Simulation summary

Crystal	Space group	Method	Remark	Formation energy [eV per atom]	expt.
CuI	P3m1	DFT (LDA)	doubtful: it includes the strain energy of another functional's geometry	-0.35	CuI (marshite, F-43m): formation enthalpy = -67.8 kJ/mol (298 K)